Simulation summary

Task: estimate the mBEEF result for the RuV3(1 1 0) surface [Fm-3m, no. 225] (10.4 Å film).
Answer: density of states within about 0.2 eV of the Fermi level 0.941 states/eV per atom